First-principles data

SevenNet-0+D3(BJ) (machine-learned potential) run on zinc-blende InP (No. 216), (110) surface plane, film thickness 4.2 Å finished: surface energy = 0.69 J/m² [experiment: surface energy = 0.86 J/m² (single crystal, (110) face, indentation bend fracture)]